Compound & Case & Functional & Remark & Result \\
\hline
c-BN & substitutional vanadium on the B site, charge 0, spin 1, about Td symmetry, nucleus: B with 4 N at 1.52 to 1.58 Å, 2.61 Å from the atom with the most spin, mean of 12 alike & r2SCAN on HSE06 geometries & in a test radical the isotropic part was over 25% off the all-electron value & isotropic ¹¹B hyperfine coupling constant 8.23 MHz; b(¹¹B) (A∥ = a + 2b) 1.37 MHz \\
gaseous CpH & name: cyclopentadiene & binary-encounter-Bethe (BEB) theory on G0W0 levels//ωB97X-D3(BJ) & this method missed its lab check & maximum of the total ionization cross section σ$_{ion}$(E) for electron collisions 12.4 Å² \\
reaction Rh(CH2CHCHCH2)(Cp)* → Rh(Cp)* + CH2CHCHCH2* on Rh(111) precovered with 12.7 H per nm² & simulation cell of 1.57 nm² in the surface plane & rev-vdW-DF2 & this method missed its lab check on clean surfaces' barriers; no saddle was found on the path; the clean surface's value is doubtful & difference in the proposed energy profile's maximum, precovered minus clean surface, with the gas phase as energy zero 1.89 eV \\
oxidative addition reaction IrCl(CO)$_2$ + CH$_3$CH$_2$I → Ir(C$_2$H$_5$)ClI(CO)$_2$ in the gas phase & - & r2SCAN-D4//ωB97X-D3(BJ) & the same calculation in ωB97M-V missed its lab check on transition metals' reaction enthalpies & molar reaction enthalpy Δ$_r$H at T = 298 K -125.4 kJ mol⁻¹ \\